Within r2SCAN with semicore states, an O atom (bonded to 2 In and 2 Zn at 1.97 to 2.29 Å) in InGaZnO4 in a low-density amorphous state at 5.24 g/cm³ (pristine, quenched model 5) (remark: such values missed their lab check; a learned potential made the glass) is found to have a quadrupole coupling C_Q of ¹⁷O of -1.85 MHz.
Within r2SCAN+rVV10, the reaction C4H10O3P* → C4H10O2P* + O* at a full inhibitor layer of butylphosphonic acid (bound by BuPO3H2 → PC4H10O3* + ½ H2; 5.4 per nm²) on clean Cu(111) (supercell area of 1.48 nm²) (remark: other bonds change too) is found to have a Bader charge of the reacting Cu atom at the transition state of 0.19 e, a Bader charge of the reacting P atom at the transition state of 2.66 e and a Bader charge of the reacting O atom at the transition state of -0.99 e.